Computed values

Within DFT (r2SCAN), monoclinic Ca1 Co1 Fe1 Si4 Tb1 (P2_1/m, #11) is found to have a formation enthalpy of -0.58 eV per atom.
Within the study of a defect (r2SCAN, against HSE06's band edges), a vacancy on the oxygen sublattice in monoclinic tantalum(V) oxide (C2/m, #12) is found to have a ΔEf of the defect at midgap under optimal growth conditions for its formation of 0.74 eV.
ScCo3Si2 (Imma) (no spin) was studied in DFT (r2SCAN), where its formation enthalpy equals -0.59 eV per atom.
SrSn3F12 (P21) was studied in DFT (r2SCAN), where its formation enthalpy equals -2.96 eV per atom.
Within DFT (r2SCAN), orthorhombic La1 Lu2 N1 O3 (Pnma, #62) is found to have a cell volume per atom of 14.2 Å3/atom.
The (201) face of monoclinic Bi7 Gd1 In8 S24 (Cm, #8) was studied in DFT (r2SCAN), where its γ_surf equals 0.28 J/m².
Within hybrid DFT (HSE06), monoclinic O4 Te1 Zn1 (P2_1/c, #14) is found to have a calculated direct band gap of 2.55 eV and a calculated Eg^SOC of 2.56 eV.
The (001) face of tetragonal Ge1 Sc1 V1 (P4/nmm, #129) was studied in DFT (r2SCAN) (remark: on (001), next to Sc), where its Ea(CH4(g) dissociative adsorption, r2SCAN) equals 1.06 eV, its r²SCAN barrier height ΔE‡ for dissociating adsorbed CH4 equals 1.21 eV, its r2SCAN TS energy for CH4 dissociation relative to the gas-phase molecule and clean surface equals 1.06 eV and its r2SCAN final-state (FS) energy of CH4 split into neighbouring adsorbates equals 0.10 eV.
Within DFT (r2SCAN), BaAc9Ge2S8 (P4/nmm) is found to have a modulus of rigidity (G) of 37 GPa and an elastic modulus (E) of 93 GPa.
rhombohedral Al2 Ge3 Se2 (R-3m, #166) was studied in G0W0 with spin-orbit coupling, where its calculated bandgap equals 1.17 eV.
The (111) surface of TaPt5Si (P4/mmm) was studied in DFT (r2SCAN), where its E_vac − EF equals 5.02 eV.
Interstitial hydrogen in orthorhombic Li2 Nb1 O4 Ta1 (Amm2, #38) was studied in r2SCAN+rVV10, against HSE06's band edges, where its trap depth of the deepest defect level, relative to the nearest band edge equals 0.86 eV, its depth of the donor charge transition level from the CBM equals 0.86 eV and its EA − EV equals 1.92 eV.
Within RPBE, the (0001) surface of PdPt2Ag12Au21 (P-3m1) is found to have a DFT-RPBE CO adsorption energy of 0.02 eV, a DFT-RPBE COOH adsorption energy of 0.21 eV and a CO adsorption energy minus COOH adsorption energy using the RPBE functional of -0.19 eV.
Within DFT (r2SCAN), BaZr2TaC2N2 (R-3m) is found to have a formation enthalpy of -1.11 eV per atom.
orthorhombic As2 Ge1 Sb2 Si1 (Pbam, #55) was studied in hybrid DFT (HSE06), where its calculated bandgap equals 1.30 eV.
cubic Ca4 O19 Sb6 (I23, #197) was studied in DFT (r2SCAN), where its modulus of rigidity (G) equals 49 GPa and its elastic modulus (E) equals 128 GPa.